DFT results

AgNiTiS3 (P21/m); r²SCAN+SOC; orbital moments (spins along [1 0 0.64], Ag): 0.004 μB; orbital moments (spins along [1 0 0.64], Ni): 0.060 μB; orbital moments (spins along [1 0 0.64], Ti): -0.003 μB
cubic BaSnO3 (Pm-3m), K on Ba's site; DD-RSH-CAM (remark: further charges may be stable); transition level above valence band (+1/0): 1.21 eV; transition level below conduction band (+1/0): 2.49 eV
PtRh$_{5}$Ti$_{6}$ (#71); r²SCAN; field gradient Vzz (Pt): 7.03 ×10²¹ V/m²; field gradient's asymmetry (Pt): 0.02
EuLi$_{2}$SiO$_{4}$ (#152); r²SCAN+U; Curie temperature: 2.3 K; mean field temperature: 3.1 K; Curie Weiss temperature: 3.1 K; magnon bandwidth: 0.37 meV; spin wave stiffness: 0.86 meV Å²; exchange stiffness: 0.03 pJ/m
Y2MnNi2 (Immm); r²SCAN+SOC; magnetic anisotropy constant: 0.30 MJ/m³; magnetic anisotropy energy: 0.18 meV per magnetic atom
Au$_{2}$Ag$_{2}$La (#139); r²SCAN; field gradient Vzz (Au): -28.6 ×10²¹ V/m²; field gradient's asymmetry (Au): 0.00; quadrupole coupling size (Au): 378 MHz; highest NQR line (Au): 189 MHz
HgBiO$_{2}$Br (#11); r²SCAN+rVV10; quadrupole coupling size (Hg): 202 MHz; highest NQR line (Hg): 102 MHz
AlAu$_{2}$Ca$_{2}$ (#15); r²SCAN; field gradient Vzz (Au): 26.8 ×10²¹ V/m²; field gradient's asymmetry (Au): 0.03